First-principles data

harmonic transition-state theory on optB88-vdW//rev-vdW-DF2 run on reaction Ir(Me-amd)(CO)2* → Ir(Me-amd)(CO)* + CO* on Ir(111) precovered with 11.2 Al per nm², 1.61 nm² cell, Me-amd: N,N'-dimethylacetamidinate (remark: the same calculation in rev-vdW-DF2 missed its lab check on clean surfaces' barriers; the surface itself rearranges; an adsorbed state may be short-lived; the barrier may be far too high, as the path may not begin at the reactant's lowest pose; the search may have missed a lower arrangement of the layer; may be too fast, as any rise to the separated fragments isn't counted) finished: lg(k_fwd/s⁻¹) at 200 °C = -3.4, lg(k_fwd/s⁻¹) at 300 °C = -0.4, lg(k_fwd/s⁻¹) at 400 °C = 1.8
PBEsol on r2SCAN+rVV10 geometries run on perovskite SrTiO3 with 2 Bi for Sr and 2 Sc for Ti in 8 formula units, one quasi-random cell, stress-free, space group Cc, pseudocubic axes a ≤ b ≤ c (remark: this method missed its lab check) finished: high-frequency dielectric constant along a = 5.91, high-frequency dielectric constant along b = 5.73, optical dielectric constant along the c axis = 5.73
DD-r2SCAN run on monoclinic HfO2 [P21/c], Si on Hf's site next to W on Hf's site, net spin 1 μB at charge +1 and 2 μB at charge 0, in a metastable form at charge 0 finished: ε(+1/0) − Ev = 4.31 eV, Ec − ε(+1/0) = 2.27 eV
r2SCAN run on amorphous oxide of In and Ga in the atomic ratio 2:1, O atom (bonded to 3 In and 1 Ga; 2.59 Å from the defect) at interstitial H (charge +1; as a hydroxyl; nearest metals In at 2.5 Å, In at 2.5 Å, In at 2.6 Å, In at 2.9 Å and Ga at 3.0 Å) (remark: such values missed their lab check; a learned potential made the glass) finished: ¹⁷O quadrupole coupling constant (C_Q) = 3.35 MHz, quadrupolar asymmetry parameter ηQ = 0.73
r2SCAN with HSE06 band edges + a polaron self-interaction correction run on cubic scandium oxide, substitutional Au impurity at the Sc site (Au_Sc), 24d site, 6 oxygen neighbours, average distance 2.12 Å, growth conditions that minimize the formation energy, with gold at 0 eV and scandium at -8.01 eV relative to the pure elements (remark: not checked against measurements) finished: E_f(q = +1, EF = E_VBM) = 0.67 eV
r2SCAN+rVV10 on r2SCAN geometries run on Cl/Si₀.₅Ge₀.₅(100)-(2×1) at a coverage of 1 Cl per dimer atom, one impact of a neutral 25 eV H atom, incidence normal to the surface, impact site 0.1 Å from the uppermost Si atom, passing 0.64 Å from Cl sitting 1.9 Å above the top and 0.10 Å from Si sitting at the top, target at 0 K, taken at the strongest force on the projectile (remark: not checked against measurements; one trajectory, not a mean) finished: E_pot − E_pot(slab at rest, projectile at ∞) = 9.15 eV
PBEsol (partly with r2SCAN force constants) + T-matrix and Boltzmann transport run on 4H-silicon carbide, substitutional Fe impurity at the C site (Fe_C), 4H, C_k site, q=+1, 1 unpaired e⁻, Fe displaced off the lattice site (interstitial adjacent to a vacancy), without carrier scattering, Nd = 1×10²⁰ cm⁻³, isotropic average (remark: the same calculation in r2SCAN missed its lab check on dopants that give free carriers; the defect's scattering is probably a little low; leaves out scattering by the defect's spin or reorientation; may not be converged in the phonon mesh; from a small supercell, whose images affect the defect strongly) finished: reduction in lattice thermal conductivity at 300 K = 72 %, 300 K thermal resistivity rise due to defects = 6.0 m K/kW
HSE06 run on α-silicon nitride [No. 159], substitutional Na impurity at the Si site (Na_Si), at the 6c position, 4 × N at ⟨d⟩ = 1.74 Å (remark: this charge state isn't settled) finished: dNN(Na–N) at q = +1 = 2.30 Å, magnitude of the Na displacement from its lattice site for defect charge +1 = 2.26 Å
DD-RSH-CAM run on ordered AlSb₀.₅As₀.₅ [No. 115], substitutional Ge impurity at the As site (Ge_As), ordered alloy (remark: this method missed its lab check) finished: maximum stable charge state = 0.00 e, lower end of the stable charge-state range = -1 e
r2SCAN+rVV10 run on shorted FeCAP made of (001)-oriented Pca21 Hf₀.₅Zr₀.₅O₂ and (111)-oriented, nitrogen-terminated TiN electrodes, cation-ordered monodomain film of 4 cation layers, rocksalt TiN electrodes strained to the film lattice, sharp interfaces, P relative to cubic fluorite (remark: not checked against measurements) finished: minimum principal strain of the electrode matched to the film (tensile positive) = 1.2 %, algebraically larger principal strain of the electrode made commensurate with the film (compression negative) = 1.4 %
rev-vdW-DF2 run on WOF₄* on Si-terminated tetragonal WSi₂(112) with W* preadsorbed at 18.5 nm⁻², 1.24 nm² surface supercell (remark: an adsorbed state may be short-lived; it may split as it lands; the layer is metastable) finished: net Bader charge of the adsorbate = -1.75 e, change in work function due to adsorption = 0.70 eV, upper end of the adsorbate's harmonic vibrational spectrum = 674 cm^-1
r2SCAN ΔSCF run on a-Ga₂O₃, Ga atom (with a share of the trapped electrons; neighbours O at 1.90, 1.90 and 1.91 Å; nearest metal Ga at 2.41 Å; 1.65 Å from the defect) at an O vacancy holding one H (charge -1; as H on metal; the missing O was bonded to 3 Ga; nearest metals Ga at 1.7 Å, Ga at 1.7 Å, Ga at 2.0 Å, Ga at 3.3 Å and Ga at 3.3 Å) (remark: not checked against measurements; a learned potential made the glass; metals trap two of the electrons; without the cell's charged background, about 0.2 eV higher per unit of positive charge) finished: EB(Ga 2p) − ⟨EB(Ga 2p, defect-free film)⟩ = -1.03 eV
RPBE//rev-vdW-DF2 run on the reaction CH3CH2OH* → CH2CH2OH* + H* on Mo(110) precovered with 2.3 acac per nm², 1.75 nm² cell, acac: acetylacetonate (remark: not checked against measurements; the layer has a lower arrangement that the search missed) finished: reaction energy relative to isolated adsorbed species, without coadsorbate interactions = 0.36 eV
optB88-vdW//rev-vdW-DF2 run on HF adsorbed on the Al-terminated Al₃Ti(110) surface pre-covered by 15.0 F nm⁻², 1.4 nm² surface supercell (remark: the same calculation in rev-vdW-DF2 missed its lab check on clean surfaces; the surface itself rearranges; the layer rearranges into a lower form than its reference; may include a further rebuilding of the surface) finished: ΔE_ads (negative for stable adsorption) = -0.26 eV, adsorption energy difference from the bare surface (positive if weaker) = 0.01 eV
r2SCAN run on amorphous oxide with a metal composition of In:Ga:Zn = 1:4:1, Zn atom (bonded to 3 O and 1 H; to 4 O without the defect; 1.69 Å from the defect) at interstitial H (charge -1; as H on metal; nearest metals Zn at 1.7 Å, Zn at 1.7 Å, Ga at 2.6 Å, Ga at 3.1 Å and In at 3.3 Å) (remark: not checked against measurements; a learned potential made the glass; usually not the lowest form at this charge; without the cell's charged background, about 0.2 eV higher per unit of positive charge; with the core hole its sign may differ) finished: Zn 1s binding energy shift in the initial-state approximation, relative to the Zn mean in the pristine film = 0.16 eV, change in the atom's initial-state Zn 1s binding energy on introducing the defect = -0.17 eV
r2SCAN ΔSCF run on zinc-blende gallium antimonide, vacancy-H pair (V_Sb–Hᵢ), charge 0, atom: Ga with 3 Sb at 2.61 Å, 3.1 Å from the defect (remark: such values missed their lab check, which had only other elements; one k-point can split like atoms by about 0.3 eV) finished: Ga 2p initial-state CLS vs. defect-free bulk = 0.48 eV